Simulation summary

| Crystal | Symmetry | Case | Theory | Formation energy [eV] |
|---|---|---|---|---|
| ordered W0.5Mo0.5S0.75Se1.25 | P3m1, trigonal | S_Mo (q = 0) center (next to 6 Se), 36-atom cell, from the pure elements | PET-OMat-S+D3(BJ) (machine-learned potential) | 4.47 |
| ordered Sb2Se0.5Te2.5 | P-1, triclinic | H_i (q = 0) center, 30-atom cell, from the pure elements | rev-vdW-DF2 | 1.16 |
| ordered SnS1.25Se0.75 | R3m, rhombohedral | Se_S (q = 0) center (site 1 of 3), 24-atom cell, from the pure elements | r²SCAN | 0.14 |
| ordered Zr0.5Hf0.5O2 | P-4m2, tetragonal | Hf_i (q = 0) center, 24-atom cell, from the pure elements | SevenNet-0+D3(BJ) (machine-learned potential) | 3.89 |